amorphous Si₃N₄, surface groups: 4.3 NH₂/nm² + 4.3 NH/nm², reaction [C5H7O2]* + Hf(NO3)4 → NO3* + [C5H7O2]Hf(NO3)3 at a full inhibitor layer of acetylacetone (enol) (bound by Hacac + NH2* → C5H7O2* + NH3; 3.4 per nm²), less one molecule per cell,, in-plane cell area 1.16 nm², pressure of the gas 10 Pa
functional: transition-state theory on rev-vdW-DF2//r2SCAN+rVV10
remark: not checked against measurements; from a constrained structure, not a true saddle; its edge-sharing tetrahedra may be unusually reactive; one patch of a glass that a learned potential made; the separated products may be too high; the slab has a lower form; with estimated vibrations
log10 of the net rate per site in s⁻¹ at 150 °C, ignoring competing reactions: -21.1
log10 of the net rate per site in s⁻¹ at 250 °C, ignoring competing reactions: -17.2
log10 of the net rate per site in s⁻¹ at 350 °C, ignoring competing reactions: -15.1

gas-phase electron-impact dissociative ionization e + SnH₃Br → SnH₂Br⁺ + H + 2e
functional: ωB97M-V//ωB97X-D3(BJ)
remark: not checked against measurements
thermochemical threshold E_th(0 K): 10.83 eV

Si2N2O on Si(001), added O atom (bonded to 1 H at 0.97 Å and 1 Si at 1.59 Å with an angle of 122°; 3.9 Å into the amorphous Si2N2O from the interface) at a Si dangling bond (backed by two N and one O) with added OH (charge 0; 3.9 Å into the amorphous Si2N2O from the interface) in a stack
functional: PBEsol ΔSCF on HSE06 geometries
remark: atoms' shifts narrowly missed their lab check; one small model of the interface
O 1s BE shift (reference: mean peak position inside the amorphous Si₂N₂O, defect absent): 0.17 eV
O 1s core-level shift in the initial-state approximation, relative to the average for atoms inside the amorphous Si₂N₂O in the absence of the defect: -0.21 eV
O 1s CLS, screening part (ref. mean line inside defect-free a-Si₂N₂O): 0.38 eV

a-InGaZnO (In:Ga:Zn = 1:1:4), Ga atom (neighbours O at 1.83, 1.85 and 1.87 Å; H at 1.61 Å; nearest metal Zn at 2.87 Å; 1.61 Å from the defect) at an O vacancy holding two H (charge 0; as two H on metals; the missing O was bonded to 2 Ga and 1 Zn; nearest metals Zn at 1.9 Å, Ga at 1.9 Å, Ga at 2.1 Å, Ga at 3.0 Å and Ga at 3.1 Å)
functional: HSE06 on r2SCAN geometries
remark: such values missed their lab check; a learned potential made the glass; includes a lasting rearrangement of the glass
C_Q (e²qQ/h) of ⁷¹Ga: -14.1 MHz
asymmetry parameter η of the electric field gradient tensor: 0.38

amorphous In-Ga-Zn oxide (In:Ga:Zn = 1:2:1), Zn atom (bonded to 4 O at 1.87 to 2.15 Å), defect-free, quenched sample 4
functional: r2SCAN
remark: such values missed their lab check; a learned potential made the glass
zinc-67 quadrupolar coupling C_Q: -37.6 MHz
asymmetry parameter η of the electric field gradient tensor: 0.54

Ru(0001) surface with a 1/4 ML p(2×2) oxygen adlayer in hcp hollow sites, surface Ru atom (bonded to O and 9 Ru, and to F of the adsorbate; 1.1 Å below the adsorbate-free surface's top heavy atom) beside intact adsorbed MoF6, adsorbate coverage of 0.99 per nm²
functional: r2SCAN ΔSCF on r2SCAN+rVV10 geometries
remark: its lab check passed, but had no case like this; partly dissociated, with a bond stretched by over 18%
E_B(Ru 3d5/2) (E_F = 0, calibrated to one experimental line): 280.25 eV
ruthenium 3d5/2 core-electron binding energy shift (ΔCEBE) from the same level in the substrate: 0.26 eV
Ru 3d5/2 initial-state shift vs. the substrate line: 0.31 eV
ΔBE_final(Ru 3d5/2) vs. substrate peak: -0.05 eV

unsupported 4-cation-layer slab model of the rutile (P42/mnm) TiO₂ (110) surface, after in-plane lattice relaxation, areas referred to the as-cut slab, bare surfaces
functional: r2SCAN+rVV10
remark: not checked against measurements
lower principal in-plane strain from the bulk's lattice (positive if tensile): -0.79 %
higher principal in-plane strain from the bulk's lattice (positive if tensile): -0.33 %
energy gained by relaxing the in-plane lattice: 3.9 meV per cation

Ti_3 on clean GaAs(110), lowest-energy isomer located, incl. any surface reaction
functional: rev-vdW-DF2
remark: the same calculation in r2SCAN+rVV10 missed its lab check; an atom lies within the surface; it reacts with the surface, and a lower structure may well be missing
energy gain per atom on clustering of isolated adatoms (positive if clustering is favorable): 1.00 eV
formation energy per atom relative to the bulk metal: 0.35 eV
E_b/n relative to isolated gas-phase atoms (positive = bound): 5.03 eV

(La, Nb) co-doped monoclinic ZrO₂ (P21/c) with 6.25% La and 6.25% Nb on the cation sites, epitaxial constraint: polar phase (001), biaxial strain -2%, orientation of lowest energy for this phase, 1 SQS, Zr₂₈La₂Nb₂O₆₄
functional: r2SCAN+rVV10
density ρ: 5.987 g/cc
effective polar phonon wavenumber: 337 cm^-1

ZnInGaO₄ in R3m, Ge_Ga defect, ordered model, q = +1, n_def = 1×10²⁰ cm⁻³, without phonon-carrier scattering
functional: r2SCAN + T-matrix and Boltzmann transport
remark: this method missed its lab check on dopants that give free carriers; the defect's scattering is probably a little low; the real, disordered material conducts heat much less well
in-plane (⊥ c) lattice thermal conductivity at 300 K: 26.7 W/(m K)
phonon thermal conductivity parallel to the c-axis at T = 300 K: 19.4 W/(m K)

gaseous Ir(CO)(NO), name: carbonyl(nitrosyl)iridium
functional: ωB97M-V//ωB97X-D3(BJ)
remark: not checked against measurements
E(neutral) − E(anion) with both at the neutral equilibrium geometry: 1.21 eV

short-circuited TiN(111)/Hf₀.₅Zr₀.₅O₂(001)/TiN(111) capacitor with a polar Pca2_1 film and Ti-terminated electrodes, 8 cation planes thick, ordered alloy, rock-salt TiN strained to fit the film, abrupt single-domain model, polarization counted from cubic fluorite, with 1 O added for each outermost cation at its top interface, polarized away from the top interface
functional: r2SCAN+rVV10
remark: not checked against measurements; the film became distorted at an interface
P_⊥ (E = 0, mid-film structure, vs. cubic fluorite): 43.8 μC/cm2
displacement field D in the middle of the film: 41.2 μC/cm2
perpendicular strain ε_⊥ at the centre of the film, measured from bulk with the same in-plane lattice: 0.3 %
mean cation–anion relative polar displacement along the plane normal in the bulk: 0.29 Å